first intermediate in the aqueous cleavage of the Nb-N bond of NbO(OH)2-NHNbO(OH)2 (a cluster model of the oxidised surface of a nitride of Nb) by HF, 3 further explicit waters, etchant at 1 mol/L, a path on which the metal first binds the new group; at this point: with the bond whole and a new group other than water on the metal by ωB97M-V/SMD//B3LYP-D4 => Wiberg bond order between the central Nb and the leaving N 0.37, q_IAO(central Nb) 1.80 e, IAO-derived partial atomic charge on the N being displaced -0.95 e, Nb-F Wiberg bond order (new bond) 0.11